Computed values

SevenNet-l3i5 (machine-learned potential) run on marcasite FeTe₂ (#58), (001) facet, 5.8-Å-thick slab finished: E_surf = 0.6 J m⁻²
GGA-PBE run on ordered Sn₀.₅Ge₀.₅O₂ (#88), In_Ge defect, x_In = 25% (remark: doubtful) finished: net magnetic moment of the simulation cell (spin only) = 1 μ_B